| Crystal | Case | Functional | Remark | Computed change in the gap between the host-like VBM and CBM on doping [eV] |
|---|---|---|---|---|
| heavily tellurium-doped Si3Ge (P-4m2) with 12.5% germanium-site substitution (1.5×10²¹ cm⁻³) | neutral dopants arranged periodically in an ordered alloy, fixed undoped r2SCAN cell, without spin-orbit interaction | HSE06 on r2SCAN geometries | this method missed its lab check | -0.499 |
| chlorine-doped 2H-WS2 (P63/mmc) at a doping concentration of 2.3×10²¹ cm⁻³ (6.25% of S sites) | neutral dopants periodically arranged in the layered bulk, cell fixed to the undoped r2SCAN+rVV10 one, spin-orbit interaction omitted | r2SCAN on r2SCAN+rVV10 geometries | the same calculation in HSE06 missed its lab check | -0.147 |
| silicon (space group Fd-3m) substitutionally doped with antimony to 7.7×10²⁰ atoms/cm³ (1.56 atomic percent) | periodic dopants in the neutral charge state, lattice vectors of the r2SCAN-relaxed undoped host, spin-orbit effects omitted | HSE06 on r2SCAN geometries | this method missed its lab check | -0.037 |
| InGaZnO4:Si (R3m, 11.1% substitution on the Zn site, [Si] = 1.4×10²¹ cm⁻³) | crystal with separate Ga and Zn layers, neutral dopants in a periodic supercell, undoped r2SCAN lattice parameters, without SOC | TASK on r2SCAN geometries | the same calculation in HSE06 missed its lab check | -0.036 |